Calculations on C substituting for N paired with P substituting for Si in β-Si3N4 in P63/m (in its lowest form at each charge) with r²SCAN (remark: not checked against measurements) yield a relaxation volume (charge 0) of 0.1 Å³, a slope of the formation energy with tensile biaxial strain in the (001) plane (charge 0) of 9 meV/%, a slope of the formation energy with tensile strain under uniaxial stress along [100] (charge 0, minimum over orientations) of -23 meV/% and a slope of the formation energy with tensile strain under uniaxial stress along [100] (charge 0, maximum over orientations) of 47 meV/%. With HSE06 on r2SCAN geometries, we obtain for an O atom (neighbours Ga at 1.82 Å (which has 4 O), Ga at 1.88 Å (4 O), In at 2.22 Å (6 O); 1.54 Å from the defect) at an O vacancy holding one H (charge +1; as H on metal; the missing O was bonded to 2 Ga and 1 Zn; nearest metals Ga at 1.8 Å, Ga at 2.0 Å, Zn at 2.7 Å, Zn at 2.9 Å and Zn at 3.2 Å) in amorphous InGaZnO4 (cooled at 3 K/ps) (remark: such values missed their lab check; a learned potential made the glass) a quadrupole coupling C_Q of ¹⁷O of 3.67 MHz and a field-gradient asymmetry η of 0.44. Calculations on the reaction cyclo[CH(SiCl2)CHCHCHCH]* → cyclo[CH(SiCl)CHCHCHCH]* + Cl* on Si-terminated NiSi2(111) with rev-vdW-DF2 (remark: this method missed its lab check) yield an activation barrier from the adsorbed reactant of 0.89 eV. With optB88-vdW//rev-vdW-DF2, we obtain for the reaction BHCl2* → BCl2* + H* on Mo(110) (remark: the same calculation in rev-vdW-DF2 missed its lab check) an activation barrier from the adsorbed reactant of 0.51 eV and an energy of the transition state relative to the gas-phase reactant of -1.80 eV.